Computed values

- MoSSe (Cm): PBE+D3(BJ) lattice constant a 25.51 Å, lattice constant b 3.212 Å, lattice constant c 5.559 Å
- InGa2Bi3 (P3m1), Sn-for-Ga substitution (SnGa) (site 1 of 2), x_Sn = 12.5%: GGA-PBE lattice constant a 4.692 Å, lattice constant c 11.52 Å, mean distance from the doped site to its 4 nearest neighbours 2.992 Å, change in volume per atom 2.300 %
- Ni3Bi4 (C2/m): GGA-PBEsol lattice constant a 12.78 Å, lattice constant b 4.120 Å, lattice constant c 5.676 Å, density 11.77 g/cm³, mean distance to the nearest neighbour 2.689 Å, β of the conventional cell 107.0 °
- ilmenite TiFeO3: GGA-PBE lattice constant a 5.084 Å, lattice constant c 14.10 Å, density 4.790 g/cm³, mean distance to the nearest neighbour 1.935 Å, mean distance from Fe to its 6 nearest neighbours 2.111 Å; vs experimental value: a = 5.088, c = 14.073 Å (ilmenite, 298 K), density 4.7 g/cm³ (ilmenite, from specific gravity)
- Hf5ZrCN5 (P1): GGA-PBEsol lattice constant a 3.204 Å, lattice constant b 5.550 Å, lattice constant c 8.472 Å
- HfC (P63mc), Bi-for-Hf substitution (BiHf) (5-fold site), on 1 of 16 sublattice sites: GGA-PBEsol lattice constant a 3.640 Å, lattice constant c 10.85 Å, mean distance from the doped site to its 5 nearest neighbours 2.539 Å, change in volume per atom 10.26 %
- NiAgCu2 (P21/m): GGA-PBEsol lattice constant a 4.544 Å, lattice constant b 2.639 Å, lattice constant c 8.493 Å, β of the conventional cell 100.5 °
- LiTi3S6 (P-3m1), Zr-for-Ti substitution (ZrTi) (site 2 of 2), on 1 of 9 sublattice sites: PBE+D3(BJ) lattice constant a 3.391 Å, lattice constant c 17.20 Å, mean distance from the doped site to its 6 nearest neighbours 2.526 Å, change in volume per atom 1.944 %
- ordered CdSe0.375Te0.625 (Pm), In-for-Cd substitution (InCd) (site 6 of 8), x_In = 6.25%: r²SCAN lattice constant a 7.886 Å, lattice constant b 4.555 Å, lattice constant c 14.99 Å, mean distance from the doped site to its 4 nearest neighbours 2.809 Å, change in volume per atom 0.987 %
- Si3CGe2 (Cm), B substituting for C (site 2 of 2), 16.7% B: GGA-PBEsol lattice constant a 12.21 Å, lattice constant b 3.588 Å, lattice constant c 10.39 Å, mean distance from the doped site to its 4 nearest neighbours 2.070 Å, change in volume per atom 0.744 %
- LaSb2FeO6 (R3): GGA-PBEsol lattice constant a 5.955 Å, lattice constant c 14.25 Å
- ordered LiBa0.5Sr0.5H3 (P4/mmm), O-for-H substitution (OH) (site 3 of 3), x_O = 8.33%: GGA-PBEsol lattice constant a 3.799 Å, lattice constant c 7.984 Å, mean distance from the doped site to its 2 nearest neighbours 1.825 Å, change in volume per atom 0.208 %